Simulation summary

With mBJ, we obtain for RbCu3Se2 (P-3m1) a calculated electronic band gap of 2.03 eV.